First-principles data

crystal, symmetry, system, functional, remark, result
Ga4InP4Sb, "Imm2, no. 44", "Ga(P)⁰ defect (next to 4 Ga), periodic cell with 30 atoms", r2SCAN, -, average nearest-neighbor outward relaxation at the defect site 0.024 Å; maximum change in position of a host atom 0.106 Å
Mg2Pd3Sb, P-3m1, "neutral Mg-on-Sb antisite, 36-atom cell", r2SCAN, -, average nearest-neighbor outward relaxation at the defect site -0.050 Å; maximum change in position of a host atom 0.128 Å
BiLaTe, "Pnma, no. 62", "V(Bi)⁰ defect, periodic cell with 24 atoms", r2SCAN, -, average nearest-neighbor outward relaxation at the defect site -0.094 Å; maximum change in position of a host atom 0.269 Å
Pb2CdSnSe4, R-3m, "neutral Pb vacancy, 32-atom cell", r2SCAN, -, average nearest-neighbor outward relaxation at the defect site 0.141 Å; maximum change in position of a host atom 0.269 Å
WMoRu4Ir2, Amm2, "neutral Ir vacancy, 32-atom cell", r2SCAN, -, average nearest-neighbor outward relaxation at the defect site -0.024 Å; maximum change in position of a host atom 0.054 Å
Hf2TaSe4Te2, P3m1, "neutral Se vacancy (site 2 of 4), 36-atom cell", r2SCAN+D3(BJ), -, average nearest-neighbor outward relaxation at the defect site -0.014 Å; maximum change in position of a host atom 0.031 Å
Ga4Al2P3Sb3, Pm, "neutral Ga-on-Sb antisite (next to 1 Al and 3 Ga), 24-atom cell", r2SCAN, -, average nearest-neighbor outward relaxation at the defect site -0.112 Å; maximum change in position of a host atom 0.155 Å
Na2ThAs2, P-3m1, "neutral Th vacancy, 45-atom cell", r2SCAN, -, average nearest-neighbor outward relaxation at the defect site 0.097 Å; maximum change in position of a host atom 0.131 Å
Ti2NbAl3, Cmmm, "neutral Al-on-Nb antisite, 36-atom cell", r2SCAN, -, average nearest-neighbor outward relaxation at the defect site -0.025 Å; maximum change in position of a host atom 0.069 Å
MgPtPdAg, Pmmm, "neutral Pd-on-Pt antisite, 32-atom cell", r2SCAN, -, average nearest-neighbor outward relaxation at the defect site 0.004 Å; maximum change in position of a host atom 0.019 Å
ZnCdSSe, "R3m, no. 160", "V(Se)⁰ defect (site 3 of 4), periodic cell with 48 atoms", r2SCAN, -, average nearest-neighbor outward relaxation at the defect site -0.385 Å; maximum change in position of a host atom 0.601 Å
orthorhombic NbKO3, -, "Nb(K)⁰ defect, periodic cell with 30 atoms", r2SCAN, -, average nearest-neighbor outward relaxation at the defect site -0.045 Å; maximum change in position of a host atom 0.367 Å
Mg3Pd12Al, P4/mmm, "neutral Mg vacancy (site 1 of 2), 32-atom cell", r2SCAN, -, average nearest-neighbor outward relaxation at the defect site -0.045 Å; maximum change in position of a host atom 0.104 Å
Zn4NbTi, "F-43m, no. 216", "Ti(Nb)⁰ defect, periodic cell with 24 atoms", r2SCAN, -, average nearest-neighbor outward relaxation at the defect site 0.007 Å; maximum change in position of a host atom 0.033 Å
Pd6Sn2Te, P-62m, "neutral Pd-on-Sn antisite, 27-atom cell", r2SCAN, -, average nearest-neighbor outward relaxation at the defect site -0.011 Å; maximum change in position of a host atom 0.341 Å
Al5GaAs2Sb4, "P3m1, no. 156", "V(As)⁰ defect (site 2 of 2), periodic cell with 48 atoms", r2SCAN, -, average nearest-neighbor outward relaxation at the defect site -0.110 Å; maximum change in position of a host atom 0.433 Å
Al2Ga5InN8, "C222, no. 21", "Ga(Al)⁰ defect, periodic cell with 32 atoms", HSE06, -, average nearest-neighbor outward relaxation at the defect site 0.051 Å; maximum change in position of a host atom 0.051 Å
AlSc4YN6, "Pm, no. 6", "V(Sc)⁰ defect (site 2 of 4), periodic cell with 24 atoms", r2SCAN, -, average nearest-neighbor outward relaxation at the defect site 0.131 Å; maximum change in position of a host atom 0.224 Å
Hg3ZrSe2Cl6, P21/c, "neutral Hg vacancy (site 2 of 2), 24-atom cell", HSE06+D3, -, average nearest-neighbor outward relaxation at the defect site 0.303 Å; maximum change in position of a host atom 0.479 Å
ZnCd2MgS4, "R3m, no. 160", "V(Cd)⁰ defect (site 1 of 2), periodic cell with 32 atoms", r2SCAN, -, average nearest-neighbor outward relaxation at the defect site -0.129 Å; maximum change in position of a host atom 0.187 Å
Rh7Y, "Fm-3m, no. 225", "V(Rh)⁰ defect (next to 12 Rh), periodic cell with 32 atoms", r2SCAN, -, average nearest-neighbor outward relaxation at the defect site 0.007 Å; maximum change in position of a host atom 0.007 Å
ZnCu3Ca2Ge4, "P-4m2, no. 115", "Ge(Cu)⁰ defect (5-fold site), periodic cell with 30 atoms", r2SCAN, -, average nearest-neighbor outward relaxation at the defect site 0.113 Å; maximum change in position of a host atom 0.144 Å
LaNaSe2, "R-3m, no. 166", "V(La)⁰ defect, periodic cell with 52 atoms", r2SCAN, -, average nearest-neighbor outward relaxation at the defect site 0.019 Å; maximum change in position of a host atom 0.085 Å
ordered Cd0.5Zn0.5S, "P3m1, no. 156", "V(Cd)⁰ defect (site 3 of 3), periodic cell with 36 atoms", PBEsol, -, average nearest-neighbor outward relaxation at the defect site -0.208 Å; maximum change in position of a host atom 0.247 Å
Ti5Hf2C2N5, C2/m, "neutral Hf-on-Ti antisite (site 1 of 3), 42-atom cell", r2SCAN, -, average nearest-neighbor outward relaxation at the defect site 0.035 Å; maximum change in position of a host atom 0.045 Å
AuAg, P-3m1, "neutral Au-on-Ag antisite, 36-atom cell", r2SCAN, -, average nearest-neighbor outward relaxation at the defect site 0.005 Å; maximum change in position of a host atom 0.010 Å
PbSnSSe, Pm, "neutral S vacancy (next to 1 Pb and 2 Sn), 32-atom cell", r2SCAN+rVV10, -, average nearest-neighbor outward relaxation at the defect site -0.276 Å; maximum change in position of a host atom 0.438 Å
TiMo3S6Se2, Pmm2, "neutral Mo vacancy (next to 6 S), 24-atom cell", r2SCAN+D3(BJ), "doubtful: the cell, or its vacuum, may be too small for this result", average nearest-neighbor outward relaxation at the defect site 0.114 Å; maximum change in position of a host atom 0.653 Å
Zn5MgS5Se, "R3m, no. 160", "Zn(Se)⁰ defect, periodic cell with 48 atoms", HSE06, -, average nearest-neighbor outward relaxation at the defect site 0.089 Å; maximum change in position of a host atom 0.175 Å
Pd7Ca, "Fm-3m, no. 225", "V(Pd)⁰ defect (next to 2 Ca and 10 Pd), periodic cell with 32 atoms", r2SCAN, -, average nearest-neighbor outward relaxation at the defect site -0.040 Å; maximum change in position of a host atom 0.263 Å
Au2Cs3I, "P4/mmm, no. 123", "V(Au)⁰ defect, periodic cell with 24 atoms", r2SCAN, doubtful: the result may have an error that comes from the set-up or the analysis, average nearest-neighbor outward relaxation at the defect site 0.034 Å
W3TaS4Se4, "Imm2, no. 44", "V(W)⁰ defect (next to 4 S and 2 Se), periodic cell with 24 atoms", r2SCAN+D3(BJ), -, average nearest-neighbor outward relaxation at the defect site 0.056 Å; maximum change in position of a host atom 0.096 Å